Simulation summary

otherwise H-passivated Si(001)-(2×1) surface, band of the Si-B stretch of BH2 bonded to Ge and Si (mixed with the skeletal bend at Ge bonded to B and two Si; motion of the slab's own bonds; one mode per cell) at the reacting site after the step BH3(g) → BH2* + H* (at the two atoms of one dimer (bare Si and bare Ge)), 2.4 nm² surface cell / DFT-PBEsol (remark: the product may have lower forms) / harmonic frequency ω: 492 cm⁻¹
α-cristobalite SiO2(101) with a single-silanol density of 4.9 nm⁻², band of the antisymmetric Ga-C stretch of CH3 bonded to Ga (one mode per cell) at the reacting site after the step O-H* + GaMe3 → O-GaMe2* + CH4, 1.6 nm² surface cell / r²SCAN+rVV10 (remark: such values missed their lab check in r2SCAN+rVV10; the product may have lower forms) / harmonic frequency ω: 614 cm⁻¹ / harmonic vibrational frequency upon H-to-D isotopic substitution: 565 cm⁻¹
β-Si3N4, complex of a H interstitial and a C substitutional on Si, charge -3, C1 symmetry, local vibrational mode: the highest of 3 found about its light atoms, mainly a stretch of C-H / HSE06 at r²SCAN's lattice (remark: further local modes may be missing) / harmonic frequency ω: 3271 cm⁻¹
α-Al2O3 (R-3c, #167), C interstitial, charge 0, C1 symmetry, local vibrational mode: the 2nd highest of 2, an asymmetric Al-C-Al stretch / DFT (r2SCAN) (remark: its lab check passed, but had no case like this) / harmonic frequency ω: 967 cm⁻¹ / harmonic wavenumber ν̃ with the defect's carbon-12 atom replaced by carbon-13: 941 cm⁻¹
monoclinic HfO2 (P21/c), C on O's site next to Zr on Hf's site, charge +3, at a 3-fold site of O, C1 symmetry, local vibrational mode: the 2nd highest of 2, mainly a stretch of O-C / RPBE at r²SCAN's lattice (remark: its lab check passed, but had no case like this) / harmonic frequency ω: 927 cm⁻¹